DFT results

Ga$_3$AsBi$_2$(010) slab in Imm2, #44, 19.4 Å thin film by DFT-PBE → mean density of states in a window of roughly ±0.2 eV centred on E$_F$ 0.043 states/eV per atom
ordered FeS$_{0.5}$Se$_{0.5}$ in P4mm, #99, 2D form, 3 monolayers by rev-vdW-DF2 (remark: doubtful) → mean density of states in a window of roughly ±0.2 eV centred on E$_F$ 0.627 states/eV per atom
ordered Hf$_{0.5}$Zr$_{0.5}$(11-20) slab in P-6m2, #187, 11.1 Å thin film by DFT-PBEsol → mean density of states in a window of roughly ±0.2 eV centred on E$_F$ 1.002 states/eV per atom
NiPd in R-3m, (11-20) surface, 6.6 Å film by DFT-PBE → mean density of states in a window of roughly ±0.2 eV centred on E$_F$ 1.657 states/eV per atom, DOS spin polarization near E$_F$ -80.20 %, maximum site-projected spin moment 0.905 Bohr magnetons
VRuSi(110) slab in F-43m, #216, 10.0 Å thin film by DFT-PBEsol → mean density of states in a window of roughly ±0.2 eV centred on E$_F$ 1.110 states/eV per atom
ordered TiGe$_{0.5}$Si$_{1.5}$(001) slab in P2/c, #13, 8.6 Å thin film by DFT-PBEsol → mean density of states in a window of roughly ±0.2 eV centred on E$_F$ 0.677 states/eV per atom
W$_3$Ge$_2$Si$_4$(010) slab in Fmm2, #42, 6.9 Å thin film by DFT (LDA) → mean density of states in a window of roughly ±0.2 eV centred on E$_F$ 0.716 states/eV per atom
dhcp Co in P6$_3$/mmc, #194 by DFT-PBE → mean density of states in a window of roughly ±0.2 eV centred on E$_F$ 0.881 states/eV per atom, mean Fermi speed 3.347 10⁵ m/s, DOS spin polarization near E$_F$ -63.77 %, maximum site-projected spin moment 1.665 Bohr magnetons; vs expt.: Co (phase not stated): ordered moment 1.71 μB (for Co, net of 3d and 4s parts, neutron diffraction)